## beta-Si3N4 (0001) with 6.0 OH and 6.0 NH groups per nm², reaction O-H* + HfCp(OMe)3 → O-Hf(OMe)3* + CpH (HfCp(OMe)3 = (cyclopentadienyl)trimethoxohafnium), 1.50 nm² cell, gas at 10 Pa
transition-state theory on r²SCAN+rVV10 results
remark: this method missed its lab check on sticking probabilities; a higher saddle may lie on the way; the slab has a lower form; with estimated vibrations
log10 of the net rate per site in s⁻¹, ignoring competing reactions (150 °C): -2.5
log10 of the net rate per site in s⁻¹, ignoring competing reactions (250 °C): -3.0
log10 of the net rate per site in s⁻¹, ignoring competing reactions (350 °C): -3.3
log10 of the net rate per site in s⁻¹, ignoring competing reactions (450 °C): -3.5